Calculated properties

the reaction CH3C(N)NCHO* → CH3C(N)NCO* + H* on Cu(111) was studied in rev-vdW-DF2, where its C-H distance in the transition state (breaking bond) equals 1.59 Å, its magnitude of the transition state's imaginary frequency (rigid slab) equals 740 cm-1, its net Bader charge on the adsorbate in the transition state equals -0.90 e and its zero-point correction to the forward barrier equals -0.19 eV. An In atom (with a share of the trapped electrons; neighbours O at 2.08, 2.26, 2.30 and 2.30 Å; nearest metal Zn at 2.89 Å; 1.92 Å from the defect) at an O vacancy (charge 0; the missing O was bonded to 2 In and 1 Zn; nearest metals In at 1.7 Å, Zn at 1.8 Å, In at 1.9 Å, In at 3.3 Å and Zn at 3.3 Å) in amorphous In-Ga-Zn oxide (In:Ga:Zn = 3:1:1) was studied in r2SCAN (remark: such values missed their lab check, which had only other elements; a learned potential made the glass; it may ionize in a larger cell; includes a lasting rearrangement of the glass), where its quadrupole coupling C_Q of ¹¹⁵In equals -354 MHz and its field-gradient asymmetry η equals 0.53. Within harmonic transition-state theory on rev-vdW-DF2, the loss of one H atom from adsorbed H2O to the Mo(110) surface, leaving OH* and H* (remark: this method missed its lab check on barriers) is found to have a log10 of the forward rate constant in s⁻¹ (200 °C) of 9.9, a log10 of the forward rate constant in s⁻¹ (300 °C) of 10.3, a log10 of the forward rate constant in s⁻¹ (400 °C) of 10.5, a log10 of the backward rate constant in s⁻¹ (300 °C, per site at unit coverages) of -1.9 and a log10 of the reaction probability per collision from the gas (300 °C) of -0.1. Within ωB97M-V/SMD//B3LYP-D4 with 12 explicit outer waters, the reaction of [TaO(OH)3(H2O)2] with C4H7NO4 in water to give [Ta(C4H5NO4)(OH)3] and 3 H2O (ligand, in any protonation state: iminodiacetate) (remark: not checked against measurements, and ωB97M-V/SMD's mean absolute error on binding constants is 1.8 log units) is found to have a log10 of the equilibrium constant at 25 °C of 5.1 and a standard Gibbs energy of reaction at 25 °C of -29.4 kJ/mol.